Computed values

Calculations on rhombohedral LiSbF₆ [No. 148] with r2SCAN+rVV10 yield a shear modulus μ of 24 GPa and a Young's modulus E of 56 GPa. Calculations on triclinic NiBiO₃ with r2SCAN+U yield a shear modulus μ of 66 GPa and a Young's modulus E of 170 GPa. Calculations on Be4MnO5 [P21] with r2SCAN+U yield a shear modulus μ of 122 GPa and a Young's modulus E of 303 GPa. Calculations on monoclinic Cr₂BaNaF₉ [No. 14] with r2SCAN+U yield a shear modulus μ of 24 GPa and a Young's modulus E of 64 GPa. Calculations on CrAsO4 [I41md] with r2SCAN+U yield a shear modulus μ of 122 GPa and a Young's modulus E of 309 GPa. With r2SCAN+rVV10, we obtain for orthorhombic CaLiSi₂ [No. 62] a shear modulus μ of 36 GPa and a Young's modulus E of 88 GPa. Calculations on rhombohedral TiBeLiF₇ [No. 146] with r²SCAN yield a shear modulus μ of 10 GPa and a Young's modulus E of 25 GPa. Calculations on rhombohedral MoLaN₃ [No. 161] with r²SCAN yield a shear modulus μ of 49 GPa and a Young's modulus E of 132 GPa.